DFT results

Formula  Space group  Case  Theory  Remark  Result
Rb2YScTe4  P2/m  Mn on Sc's site  r2SCAN+rVV10 with HSE06 band edges  -  transition level above valence band (0/-1) 0.41 eV; transition level below conduction band (0/-1) 1.35 eV
SrAg$_{4}$Sb$_{2}$ (strontium silver antimonide)  R$\bar{3}$m, No. 166  dilute Cu impurity  r2SCAN  it replaces Ag; with a chemical potential of 0.0 eV for the replaced atom  heat of solution from its element 0.22 eV
alphaII-VO(PO$_{4}$)  -  oxygen-site fluorine ($\mathrm{F_{O}}$), 8g site at (0.05, 0.73, 0.78)  r2SCAN+rVV10 with HSE06 band edges  further charges may be stable  zero phonon line (hole capture at charge 0) 2.11 eV; relaxation energy (hole capture at charge 0) 0.83 eV; mean phonon energy (hole capture at charge 0) 100 meV; lower bound on the Huang Rhys factor (hole capture at charge 0) 8.3; classical barrier to nonradiative capture (hole capture at charge 0) 0.50 eV; emission peak if radiative (hole capture at charge 0) 1.28 eV
Ta$_{2}$MoO$_{6}$ (tantalum molybdenum oxide)  C2/m, No. 12  (110) slab, O-terminated, with O and Ta beneath, from the bulk band edges  r2SCAN  -  ionization energy 4.11 eV
tetragonal BaWO$_{4}$  -  interstitial oxygen ($\mathrm{O_{i}}$), under the most favorable growth conditions for the defect  r2SCAN with HSE06 band edges  -  formation energy with Fermi level in mid gap 2.04 eV
bixbyite Y$_{2}$O$_{3}$  -  nitrogen–vacancy pair moving on the oxygen sublattice, q=-1  RPA+ on r2SCAN's orbitals  At the highest saddle the closed shell isn't the lowest electronic state; r2SCAN's gap at that k-point is only 0.29 eV in one structure, and the RPA is unsure at small gaps; this method missed its lab check  migration barrier (in all three dimensions) 2.47 eV
ScAlCO  R$\bar{3}$m, No. 166  (0001) slab, terminated by half a layer of Sc, with O beneath, from the bulk band edges  r2SCAN  -  electron affinity 1.91 eV
GaPSeS$_{3}$  P1, No. 1  antisite sulfur on the gallium sublattice ($\mathrm{S_{Ga}}$)  HSE06  -  transition level above valence band (+2/+1) 0.46 eV; transition level below conduction band (+2/+1) 2.68 eV; transition level above valence band (+1/0) 0.76 eV; transition level below conduction band (+1/0) 2.38 eV; transition level above valence band (0/-1) 1.02 eV; transition level below conduction band (0/-1) 2.11 eV
corundum (Al$_{2}$O$_{3}$)  -  pair made of oxygen-site nitrogen and oxygen-site nitrogen ($\mathrm{N_{O}}$–$\mathrm{N_{O}}$)  r2SCAN  N_O–N_O(+4) may not be converged; the host may rearrange around N_O–N_O(+4)  binding energy (positive if they attract) (N_O(+2) + N_O(+2) → N_O–N_O(+4)) 2.30 eV
BaCr(PO$_{4}$)$_{2}$  C2/m, No. 12  (001) slab, terminated by half a layer of Ba, with O beneath  r2SCAN  -  moment within spheres of topmost atoms (Cr) 1.71 μB
BaSnS$_{2}$ (barium tin sulfide)  P2$_{1}$/c, No. 14  (100) slab, S-terminated, with Sn and S beneath, from the bulk band edges  r2SCAN+rVV10  -  electron affinity 4.14 eV
YAgSe$_{2}$ (yttrium silver selenide)  P$\bar{4}$2$_{1}$m, No. 113  (100) slab, Se-terminated, with YAg beneath  r2SCAN  -  outer atoms move out from slab middle (Se) 0.18 Å
Mg2C  Fm-3m  Sc on Mg's site  HSE06  -  transition level above valence band (+1/0) 1.38 eV; transition level below conduction band (+1/0) 0.02 eV
intermetallic MgAuGa  P$\bar{6}$2m, No. 189  (11$\bar{2}$1) slab, Au-terminated, with Ga beneath and, on the other side, terminated by 2 Au, with 2 Mg beneath  r2SCAN  -  mean surface energy 0.85 J/m²; mean tensile surface stress averaged over directions 1.2 N/m
Bi$_{6}$MgO$_{8}$(SO$_{4}$)$_{2}$  C2, No. 5  oxygen vacancy ($\mathrm{V_{O}}$), crystallographic site 2b, atomic coordinates (0, 0.28, 0.5)  HSE06  -  transition level above valence band (+2/0) 2.68 eV; transition level below conduction band (+2/0) 1.62 eV
Ag$_{2}$ZnSiO$_{4}$  I$\bar{4}$, No. 82  (110) slab, terminated by half a layer of AgZn, with O beneath, from the bulk band edges  HSE06  -  electron affinity 4.54 eV